{"compound": "α-aluminum oxide", "system": "H(i)-H(i) associate, charge +1, spin 1/2, about C1 symmetry, nucleus: Al with 6 O at 1.90 to 1.93 Å and 1 H at 1.98 Å, 1.98 Å from the atom with the most spin", "method": "HSE", "remark": "this charge is never the stable one", "quadrupole coupling eQVzz/h of ²⁷Al [MHz]": 0.25, "net spin on the atom (in its Voronoi cell) [electrons]": -0.002, "net s spin on the atom (in its PAW sphere) [electrons]": -0.002, "net p spin on the atom (in its PAW sphere) [electrons]": -0.003, "net d spin on the atom (in its PAW sphere) [electrons]": 0.002}
{"compound": "monoclinic hafnia", "space_group": "P21/c, monoclinic", "system": "point defect Ta(i)", "method": "HSE", "remark": "a lower state may be missing; this method missed its lab check", "highest stable charge [e]": 5, "lowest stable charge [e]": -1}
{"compound": "the reaction NiCp(NO)* → Ni(NO)* + (Cp)* on Al/Ni-terminated NiAl(110)", "method": "harmonic transition-state theory on r2SCAN+rVV10//rev-vdW-DF2", "remark": "the same calculation in rev-vdW-DF2 missed its lab check on barriers", "log10 of the forward rate constant in s⁻¹ (200 °C)": -5.8, "log10 of the forward rate constant in s⁻¹ (300 °C)": -2.6, "log10 of the forward rate constant in s⁻¹ (400 °C)": -0.3, "log10 of the backward rate constant in s⁻¹ (300 °C, per site at unit coverages)": 7.4, "log10 of the reaction probability per collision from the gas (300 °C)": 0.0}
{"compound": "hydrogen interstitial in low-density a-InGaZnO4 with a density of 5.53 g cm⁻³", "system": "charge -1, as a hydroxyl whose O is bonded to Ga at 1.84 Å, Zn at 1.97 Å, with the next O 1.92 Å from H", "method": "r²SCAN", "remark": "a learned potential made the glass; this method's wavenumbers just missed their lab check", "harmonic O-H stretch wavenumber [cm-1]": 3573, "O-H bond length [Å]": 0.974, "Bader charge of H [e]": 0.62}
{"compound": "polar orthorhombic (Pca21) ZrO2 with Pb on 9.38% of the cation sites and compensating vacancies on 4.69% of the O sites", "system": "stress-free, one quasi-random Zr29Pb3O61 cell, uniform polarization reversal with oxygen crossing the cation planes, through Pbcm", "method": "HSE06 on r2SCAN+rVV10 geometries", "remark": "not checked against measurements", "switching barrier [meV per formula unit]": 133.0}
{"compound": "Mo/Cu(110) (single adatom, 1.5% biaxial compression)", "method": "r2SCAN+rVV10", "remark": "the adatom is metastable, as it's lower once it enters or rearranges the surface; functionals disagree on its spin", "energy change on exchange with a surface atom [eV]": -0.324}
{"compound": "clean ruthenium (0001) surface", "system": "(cyclopentadienyl)tris(dimethylamido)hafnium adsorbed on a full inhibitor layer of iodoethane (bound by EtI → C2H4* + I* + ½ H2; 2.5 per nm²), less one molecule per cell,, 1.57 nm² cell", "method": "transition-state theory on rev-vdW-DF2//r2SCAN+rVV10", "remark": "not checked against measurements; with estimated vibrations", "Arrhenius activation energy of molecular desorption (250 °C) [eV]": 1.88, "log10 of the rate constant of molecular desorption in s⁻¹ (150 °C)": 1.4, "log10 of the rate constant of molecular desorption in s⁻¹ (250 °C)": 5.7, "log10 of the rate constant of molecular desorption in s⁻¹ (350 °C)": 8.6}
{"compound": "bare RuAl(110) following oxygen adsorption, 12.0 × 10¹⁴ cm⁻² O added", "system": "reaction 1/2 O2(g) → O(surface), 1.00 nm² cell", "method": "rev-vdW-DF2//r2SCAN+rVV10", "remark": "r2SCAN+rVV10 missed its lab check; a rebuilt layer, which a real surface needn't reach; r2SCAN+rVV10's magnetism here may be an artefact; this coverage is unstable against its neighbours, or a lower structure was missed", "mean reaction energy (from zero up to this coverage) [eV]": -3.57, "mean reaction energy (from 8.0 per nm² up to this coverage) [eV]": -3.36}
{"compound": "Ru at the Σ3 (112)[1-10] coherent twin boundary in bcc Mo", "system": "1.37 solute atoms per nm²", "method": "GGA-PBEsol", "remark": "the same calculation in r2SCAN missed its lab check", "segregation energy from its most stable site in bulk Mo (negative if bound) (most stable site) [eV]": -0.42}
{"compound": "amorphous 2:1:1 indium-gallium-zinc oxide", "system": "In atom (bonded to 6 O at 2.08 to 2.26 Å), defect-free, quenched sample 2", "method": "LAK on r2SCAN geometries", "remark": "such values missed their lab check, which had only other elements; a learned potential made the glass", "quadrupole coupling C_Q of ¹¹⁵In [MHz]": 186}
{"compound": "P substituting for Cu at the (211) twin boundary in θ-CuAl2", "system": "one solute atom per 0.74 nm²", "method": "GGA-PBEsol", "remark": "not checked against measurements", "Rice-Wang change in the work of separation per solute atom (negative if embrittling) (solute at its most stable site on either fracture surface) [eV]": -1.26}
{"compound": "CH2F2(a) → CHF2(a) + H(a) on the Rh(111) facet", "method": "rev-vdW-DF2", "remark": "this method missed its lab check", "activation barrier from the adsorbed reactant [eV]": 0.67, "energy of the transition state relative to the gas-phase reactant [eV]": 0.45}
{"compound": "OH/H2O-terminated AlN(0001) (3:1, one adsorbate on each top Al atom)", "system": "Cl atom (no bond to the surface; accepting 3 H bonds from O) of reacted HfCl4 (split into Cl3Hf (on O) and Cl (with no bond to the surface)), coverage 1.00 per nm²", "method": "HSE06 ΔSCF on r2SCAN+rVV10 geometries", "remark": "not checked against measurements; the slab has an unscreened polarization field; the surface is metastable, as it has a lower form; other products may be lower", "core-level Cl 2p3/2 binding-energy shift (relative to Cl bonded to Hf in gaseous HfCl4) [eV]": -4.09}
{"compound": "amorphous Si3N4 with 4.3 NH2 and 4.3 NH per nm²", "system": "reaction [C5H7O2]* + Hf(NMe2)4 → NMe2* + [C5H7O2]Hf(NMe2)3 (Hf(NMe2)4 = tetrakis(dimethylamido)hafnium) at a full inhibitor layer of acetylacetone (enol) (bound by Hacac + NH2* → C5H7O2* + NH3; 3.4 per nm²), 1.16 nm² cell", "method": "r2SCAN+rVV10", "remark": "not checked against measurements; from a constrained structure, not a true saddle; its edge-sharing tetrahedra may be unusually reactive; one patch of a glass that a learned potential made; other bonds change too; the slab has a lower form", "transition-state energy (relative to the separated reactants) [eV]": 4.51, "activation barrier (from the adsorbed state) [eV]": 5.55}
{"compound": "a Si dangling bond (backed by two O and one Si) near the interface of SiO2 on Si0.75Ge0.25(110) strained to Si", "system": "1.4 Å into the amorphous SiO2 from interface 1, total charge 0, reaction: Si• + HCl → Si-Cl + H", "method": "HISS", "remark": "one path at one site in one model; not checked against measurements", "forward barrier [eV]": 0.77, "reverse barrier [eV]": 0.90, "reaction energy (final less initial state) [eV]": -0.13}
{"compound": "reaction [Cu(H2O)6]²⁺ + C2H3O3⁻ ⇌ [Cu(C2H3O3)(H2O)4]⁺ + 2 H2O in aqueous solution", "system": "ligand, in any protonation state: glycolate", "method": "ωB97M-V/SMD//B3LYP-D4 with 12 explicit outer waters", "remark": "this method missed its lab check; the method's mean absolute error on like measurements is 1.8 log units", "log10 of the binding constant at 25 °C": 7.7, "standard Gibbs energy of reaction at 25 °C [kJ/mol]": -43.9}